HSEsol+SOC gives ZrTe2 [R-3m] (+2.4% uniaxial strain along [11-20], other dimensions held) a calculated band gap of 0.00 eV.

HSE06 gives Hf1 Te1 [No. 187] (under an applied pressure of 2 GPa) a density of states within about 0.2 eV of the Fermi level of 0.084 states/eV per atom.

LDA predicts that ordered MgS₀.₅Se₀.₅ [No. 166] has a volume of 18.2 Å³ per atom.

r²SCAN predicts that S1 Se3 Sr6 Te2 [No. 12] has a mean distance from Sr to its 6 nearest neighbours of 3.195 Å.

vdW-DF-C09 gives Ag1 Au4 Ba2 Cd2 Zn1 [No. 21] a volume of 23.9 Å³ per atom.

PBEsol gives Nb1 Ta1 Zr1 [No. 107] a formation energy of 0.06 eV per atom.

HSE06 gives Ca2Ag3La [P4/mmm] (on the lattice of Ca2Mg3La) a calculated band gap of 0.00 eV.

HSE06 predicts that Cu1 In1 Mg1 Pt1 [No. 216] has a formation energy of -0.54 eV per atom.

r²SCAN gives La1 Ni2 O1 P1 [No. 63] (remark: without LO-TO splitting) a highest zone-center phonon of 379 cm⁻¹.

r²SCAN+rVV10 predicts that Br6 Ca2 Pb1 [No. 12] has a volume of 33.3 Å³ per atom.

PBEsol predicts that Ta4 Ti1 [No. 166] (biaxially strained by -2.4% in the (0001) plane) has a lowest optical phonon at the zone centre (negative if imaginary) of 98.69 cm⁻¹.

vdW-DF3-opt2 gives Ba2SrZn2 [P-3m1] a volume of 36.6 Å³ per atom.

B3LYP+SOC gives Cd1 I4 Li2 [No. 121] a calculated smallest direct gap of 3.961 eV, a shear modulus (Hill average) of 4.55 GPa, a Young's modulus (Hill average) of 11.44 GPa, an elastic constant C11 of 10.87 GPa, an elastic constant C12 of 4.82 GPa and an elastic constant C13 of 6.88 GPa.

PET-OMat-S (machine-learned potential) predicts that Cu1 Lu1 Si1 [No. 186] ((0001) biaxial strain, ε_∥ = +3%, ε_⊥ = 0) (remark: without LO-TO splitting) has a highest zone-center phonon of 280 cm⁻¹.

MACE-MPA-0 (machine-learned potential) gives Sr3TaN3 [Cmcm] a formation energy of -0.93 eV per atom.

r²SCAN-L predicts that Cu1 In1 Sn2 [No. 123] (at the lattice parameters of Ag₂CuIn) has a density of states within about 0.2 eV of the Fermi level of 0.366 states/eV per atom.